| Crystal | Space group | System | Method | Remark | Result |
|---|---|---|---|---|---|
| In2O3 (Ia-3) with Mo on 1.56% of the In sites (4.8×10²⁰ cm⁻³) | - | periodic array of neutral dopants, site beside 6 O, at the undoped r2SCAN lattice, site symmetry -3, no spin-orbit coupling | TASK on r2SCAN geometries | not checked against measurements; another form is close in energy, and other methods may prefer it; dopant states pin the Fermi level, so the carrier count is an estimate | centroid of the majority-spin Mo d resonance in the conduction band, measured from the valence band maximum 2.79 eV; bottom of the majority-spin Mo d level in the conduction band, above the valence band edge 2.59 eV; upper edge of the majority-spin Mo d band in the conduction band, above the VBM 2.87 eV; majority-spin CB Mo d level occupation 98 %; localisation on the Mo atom of the majority-spin Mo d band in the conduction band 78 % |
| a-Ga-Zn-O (cation ratio Ga:Zn = 2:1) | - | O atom (bonded to 2 Ga and 1 Zn; 3.36 Å from the defect) at interstitial H (charge -1; as H on metal; nearest metals Ga at 1.7 Å, Ga at 1.8 Å, Zn at 2.7 Å, Zn at 3.0 Å and Ga at 3.1 Å) | HSE06 on r2SCAN geometries | such values missed their lab check; a learned potential made the glass; usually not the lowest form at this charge | ¹⁷O quadrupolar coupling constant C_Q 5.90 MHz |
| chlorinated monoclinic HfO2(-111) with 2.3 terminal and 6.9 bridging Cl per nm² | - | recoil ejection of HfCl from the surface, E_recoil = 22.82 eV applied to HfCl as a whole along the outward surface normal, 5 Hf-O and 1 Hf-Cl surface bonds, Hf 2.30 Å below the topmost atom, 1.31 nm² cell, 0 K, single trajectory, desorbing fragment = kicked atoms and any ligands dragged along, minus those lost | r2SCAN molecular dynamics | - | maximum restoring force on the departing fragment 7.28 eV/Å; fragment rise at F_max 2.17 angstrom |
| isolated Al atom adsorbed on the basal plane of single-layer 1T-HfSe2 | - | - | rev-vdW-DF2 | the same calculation in r2SCAN+rVV10 missed its lab check on barriers | lowest hopping diffusion barrier 0.156 eV |
| interstitial O2 molecule in InGaZnO4 (amorphous, 270 K/ps cooling) | - | averaged over void-adjacent sites | DFT-r2SCAN | a learned potential made the glass; not checked against measurements; it may sooner change its charge at most sites; a lower hop is often missed; one hop doesn't show how mobile it is | minimum energy barrier for one O2 hop to another site at charge 0 1.50 eV |
| Ni cluster with 3 atoms on Pt(111) | - | lowest-lying isomer found, unreacted with the support | r2SCAN+rVV10 | this method missed its lab check; the program warned about an electronic state | binding energy per atom relative to isolated adatoms (positive = bound) 0.16 eV; detachment energy of one atom to an isolated adatom 0.53 eV; formation energy per atom relative to the bulk metal 0.50 eV; E_b/n relative to isolated gas-phase atoms (positive = bound) 4.34 eV |
| gas-phase insertion TS for Si(CH3)4 + GeH2 → CH3GeH2Si(CH3)2CH3 | - | singlet pathway | ωB97X-D3(BJ) | - | imaginary frequency magnitude 328 1/cm; sum of Hirshfeld charges on the atoms of the first reactant 0.07 e |
| SiO2 on relaxed Si0.25Ge0.75(001) | - | added F atom (bonded to 1 Ge at 1.75 Å; 1.0 Å into the amorphous SiO2 from the interface) at a Ge dangling bond (backed by two Ge and one Si) with added F (charge 0; 0.2 Å into the amorphous SiO2 from the interface) in a stack | HSE06 ΔSCF | atoms' shifts narrowly missed their lab check; one small model of the interface; the alloy is an ordered stand-in | F 1s BE referenced to the Si0.25Ge0.75 VBM (calibrated to a single experimental peak) 683.96 eV |
| Ir | Fm-3m | 2D triangular Ir_6 cluster adsorbed on the (111) facet, enclosed by square-microfacet (A) steps, one atom high on bulk lattice sites, without reconstruction, 6×6 slab supercell | DFT-PBEsol | - | relaxation energy (unrelaxed minus relaxed) 1.04 eV; average bond length in the island 2.578 angstrom; mean height relative to the bare terrace 2.09 angstrom |
| hydroxylated rutile SnO2(110), with 4.7 terminal OH and 4.7 bridging OH per nm² | - | etch step *Sn + *OH + HBr(g) → *Sn-Br + H2O(g) (HBr turning OH into H2O), supercell cross-section 1.29 nm² | HSE06-D3(BJ)//r2SCAN+rVV10 | not checked against measurements; a higher saddle may lie on the way; a lower path may exist; may be too low, as electrons may enter the slab's coarsely sampled conduction band; sensitive to the slab's thickness; the saddle covers only a later part of the step | activation energy relative to the start of the reaction path 0.59 eV |
| a-SiOCN containing 11 at.% H (Si40O40N18C10H14 cell) | - | reaction Si-O + HCl → Si-Cl + H-O of one molecule with one Si-O bond, in the cleavage product of one 1.62 Å bond selected for a low saddle-point energy, between the attacked Si (bonded to 3 O, 1 N) and the leaving O (bonded to 2 Si, bond angle 111°) | r2SCAN+rVV10 | the glass is a bond-switching model; the attacked bond doesn't fully break | atoms-in-molecules (AIM) charge on the Si undergoing attack 3.18 e; q_Bader(leaving O) -1.50 e; q_Bader(Cl of the molecule) -0.76 e; AIM charge on the hydrogen atom being transferred 0.64 e |
| Cu(100) + 15.8 F/nm² (adsorbed on the bare surface) | - | removal of one surface atom as Cu(g), 1.01 nm^2 surface supercell | RPBE//r2SCAN+rVV10 | not checked against measurements; a rebuilt layer, which a real surface needn't reach; an upper bound | energy cost of removal at the easiest site found, with any ligands abstracted from the surface 2.92 eV |
| bixbyite Y2O3 | - | Co at an interstitial site (Co_i), minimum-energy geometry along the jump path | DFT-PBEsol | the supercell may bias an open shell's anisotropy; not checked against measurements | lowest principal value of the elastic dipole tensor for q = +1, E_F = E_VBM (positive = expansive) 2.0 eV; middle eigenvalue of the elastic dipole tensor, charge state +1, E_F at the valence band maximum (positive for lattice expansion) 2.0 eV; most positive principal value of the elastic dipole tensor for charge state +1, Fermi level pinned at the VBM (positive for an expansive defect) 7.1 eV |
| Al(CH2CHCH2)I2(ads) → AlI2(ads) + CH2CHCH2(ads) on NiAl(100) with Al termination | - | - | harmonic transition-state theory on rev-vdW-DF2 | this method missed its lab check on barriers; an adsorbate has partly split | base-10 logarithm of the per-site reverse rate constant in s⁻¹ at 300 °C and unit coverages 5.6 |
| hydroxylated wz-ZnO(0001) with 5.6 bridging OH per nm² | - | etch step *Zn + *OH + HF(g) + HF(g) → *Zn-F + HF(g) + H2O(g) (HF turning OH into H2O, with a second HF as the proton's relay), supercell cross-section 1.08 nm² | r2SCAN+rVV10 | the polar slab has an unscreened field; the saddle covers only a later part of the step | zero-point correction to the activation barrier (from the start of the path) -0.02 eV; ΔE_ZPE of the transition state vs. separated reactants 0.20 eV |
| m-ZrO2 | - | pair made of an O monovacancy and substitutional La on the Zr site (V_O–La_Zr), charge 0, spin 1/2, on the O site with 3 Zr at a mean 2.09 Å, about C1 symmetry, nucleus: O with 3 Zr at 2.09 to 2.16 Å and 1 La at 3.13 Å, 4.63 Å from the atom with the most spin | DFT-HSE06 | - | smallest-magnitude principal value of the ¹⁷O hyperfine tensor -3.62 MHz; ¹⁷O principal hyperfine coupling constant (middle by magnitude) -3.67 MHz; oxygen-17 hyperfine interaction tensor eigenvalue farthest from zero -9.92 MHz; core spin-polarisation contribution to A_iso(¹⁷O) 1.28 MHz |
| hydroxylated MgO(111) surface with 13.1 bridging OH groups per nm² | - | O atom (in C5H5MgO3; bonded to C and O; one of 2 alike) of the adsorbed product of the step O-Mg(C5H5)* + O3 → O-Mg(C5H5O3)* (earlier: MgCp2 binds at O-H and loses Cp as CpH), adsorption density 1.09 nm⁻² | r2SCAN ΔSCF on r2SCAN+rVV10 geometries | not checked against measurements; the product may have lower forms | initial-state contribution to the O 1s core-level shift relative to O bonded to O in gas-phase O3 -3.77 eV |
| Sn-substituted AlSb (F-43m, 3.12% Sn occupancy on the Al site, 5.4×10²⁰ cm⁻³) | - | ordered doping with neutral centers, lattice parameters constrained to undoped r2SCAN+rVV10 values, excluding spin-orbit coupling | DFT-r2SCAN | not checked against measurements; its carriers are neither clearly free nor bound | VBM energy of the doped crystal relative to the pristine VBM, after alignment at the host cores -0.021 eV; remaining spectral weight at the top of the valence band 99 %; VBM weight on Sn 0.9 % |
| β-Si3N4(0001) slab with 6.0 NH2 and 6.0 NH surface sites per nm² | - | reaction N-SiH2(NHtBu)* + H → N-SiH2* + tBuNH2 (ligand's removal by a hydrogen atom; following N-H* + SiH2(NHtBu)2 → N-SiH2(NHtBu)* + tBuNH2; the grafted Si is bonded to one NH of the surface), slab area 1.50 nm² per cell | r2SCAN+rVV10 | the saddle covers only part of the step; charges from the smooth valence density | q_Bader(reacting Si) at the TS 2.85 e; q_Bader(reacting N) at the TS -1.43 e; q_Bader(reacting H) at the TS -0.10 e |
| a-In-Zn-O (cation ratio In:Zn = 1:1) | - | O atom (of a hydroxyl; neighbours In at 2.19 Å (which has 6 O), In at 2.22 Å (6 O); H at 0.974 Å; 0.97 Å from the defect) at interstitial H (charge -1; as a hydroxyl; nearest metals Zn at 2.6 Å, Zn at 2.6 Å, In at 2.7 Å, In at 2.7 Å and Zn at 3.0 Å) | DFT-r2SCAN | not checked against measurements; a learned potential made the glass; it may ionize in a larger cell; metals trap two of the electrons, and in HSE06 such forms are almost never as stable as charge +1; includes a lasting rearrangement of the glass; without the cell's charged background, about 0.2 eV higher per unit of positive charge; with the core hole its sign may differ | initial-state O 1s core-level shift (CLS) from the mean O binding energy in the defect-free film 0.19 eV; O 1s binding energy shift in the initial-state approximation, relative to the same atom without the defect 0.25 eV |
| reaction of SiHCl3 with CH3SH to form SiHCl2SCH3 and HCl in the gas phase | - | - | ωB97M-V//ωB97X-D3(BJ) | this method missed its lab check on activation energies | activation enthalpy at 298 K relative to the separated reactants on the singlet surface 113.7 kJ/mol |
| complex formation equilibrium [Rh(H2O)6]³⁺ + C2O4²⁻ ⇄ [Rh(C2O4)(H2O)4]⁺ + 2 H2O in aqueous medium | - | ligand, in any protonation state: oxalate | r2SCAN-D4/SMD//B3LYP-D4 with 12 explicit outer waters | the same calculation in ωB97M-V/SMD missed its lab check; the method's mean absolute error on like measurements is 2.9 log units | log K for binding at 25 °C 16.2 |
| amorphous multicomponent oxide with In, Ga and Zn cations in a mole ratio of 1:4:1 | - | Ga atom (bonded to 5 O; 3.14 Å from the defect) at an O vacancy holding one H (charge -1; as H on metal; the missing O was bonded to 2 Ga and 1 Zn; nearest metals Ga at 1.3 Å, Ga at 1.7 Å, Zn at 2.1 Å, Ga at 3.0 Å and Ga at 3.5 Å) | LAK on r2SCAN geometries | such values missed their lab check; a learned potential made the glass; metals trap two of the electrons, and in HSE06 such forms are almost never as stable as charge +1 | ⁷¹Ga quadrupolar coupling constant C_Q 14.2 MHz |
| luzonite AlGa3As4 | - | substitutional Ru on the Al site (Ru_Al), chemically ordered alloy | DD-RSH-CAM | less sure for a partly filled d or f shell | transition level ε(+/0) measured from the VBM 0.74 eV; transition level ε(+/0) measured down from the CBM 1.15 eV; transition level ε(0/-) measured from the VBM 1.15 eV; transition level ε(0/-) measured down from the CBM 0.74 eV; transition level ε(-/2-) measured from the VBM 1.55 eV; transition level ε(-/2-) measured down from the CBM 0.35 eV |
| aqueous-phase F⁻ attack that cleaves the Si–N bond of the SiN_x model cluster SiF3-NHSiH3 | - | plus 6 explicit H2O, etchant conc. 1 M, proceeding associatively on a path other than the lowest found | PBE0-D3(BJ)/SMD//B3LYP-D4 | this method missed its lab check; ωB97M-V's Si-N barriers are far below those from measured etch rates | Gibbs free energy of activation ΔG‡ at 25 °C for the greatest climb from the reactants or any previously reached minimum 30.5 kJ/mol |
| amorphous In2O3 | - | O atom (bonded to 4 In; 3.56 Å from the defect) at an O vacancy (charge 0; the missing O was bonded to 4 In; nearest metals In at 2.0 Å, In at 2.2 Å, In at 2.5 Å, In at 2.5 Å and In at 3.4 Å) | DFT-r2SCAN | not checked against measurements; a learned potential made the glass; it may ionize in a larger cell; with the core hole its sign may differ | initial-state O 1s core-level shift (CLS) from the mean O binding energy in the defect-free film -0.07 eV; O 1s binding energy shift in the initial-state approximation, relative to the same atom without the defect -0.12 eV |
| zinc-blende SiC | - | substitutional Ag on the Si site (Ag_Si), 3C polytype, charge -2, spin 1/2, about C3v symmetry, nucleus: Si with 4 C at 1.84 to 1.91 Å, 1.84 Å from the atom with the most spin, mean of 3 alike | DFT-HSE06 | the isotropic part lacks core polarization | ²⁹Si HFC A_xx (principal value of smallest magnitude) 22.3 MHz; ²⁹Si principal hyperfine coupling constant (intermediate in magnitude) 22.5 MHz; largest-magnitude principal value of the ²⁹Si hyperfine tensor 23.2 MHz |
| first transition state in the aqueous cleavage of the Hf-O bond of Hf(OH)3-OSi(OH)3 (a cluster model of a silicate of Hf) by H3PO4 | - | 3 further explicit waters, etchant at 1 mol/L, a path on which the metal first binds the new group; at this point: Hf-O forms | B3LYP-D4/C-PCM | - | imaginary frequency magnitude 112 1/cm |
| rutile GeO2 | P42/mnm | substitutional Os on the Ge site (Os_Ge), total magnetization (μB): 2 for q = 0, 1 for q = -1 | DFT-HSE06 | such barriers missed their lab check, and real ones can be far lower | classical electron capture barrier at charge 0 from the configuration coordinate diagram 0.16 eV; Marcus barrier for electron capture in charge state 0 0.16 eV |
| reaction Co(iPr-amd)2* → Co(CH3CH(CH3)NC(CH3)NC(CH3)CH3)(iPr-amd)* + H* on Co/Si-terminated CoSi(100) precovered with 5.1 Cl per nm² | - | 1.56 nm² cell, iPr-amd: N,N'-diisopropylacetamidinate | rev-vdW-DF2 | this method missed its lab check on clean surfaces' barriers; includes a transfer of charge that depends on the cell, and is probably overstated | forward activation barrier from the adsorbed reactant 1.06 eV |
| near-interfacial silicon vacancy in a SiO2/Si0.5Ge0.5 heterostructure ((001) orientation, Si0.5Ge0.5 strained in plane to match silicon) | - | 2.2 Å into Si0.5Ge0.5 from interface 1, site bonded to 2 Ge + 2 Si, E_F at the Si0.5Ge0.5 VBM, against Si | DFT-r2SCAN | one site in one model; not checked against measurements | formation energy of the -1 charge state 1.94 eV; formation energy of the -2 charge state 2.43 eV |
| substitutional F at the O site in a-InGaZnO with In:Ga:Zn = 1:1:2 | - | oxygen position formerly bound to three zinc atoms at 1.93, 2.01 and 2.11 Å and one indium atom at 2.08 Å | DD-PBE0 | a learned potential made the glass; not checked against measurements; one site in one model; includes a lasting rearrangement of the glass | Fermi level, counted upwards from the conduction band minimum, at which the ion takes two electrons and parts into a neutral O vacancy and a distant ion (charge +1) -0.38 eV |